Computed values

## Ruddlesden-Popper strontium orthotitanate, under an applied pressure of 4 GPa
PBE results
shear modulus (Hill average): 79.67 GPa
Young's modulus (Hill average): 201.9 GPa
elastic constant C11: 267.9 GPa
elastic constant C12: 73.61 GPa
elastic constant C13: 89.45 GPa

## Sc4Co7Ge6 (Im-3m)
PBE results
volume: 14 Å³ per atom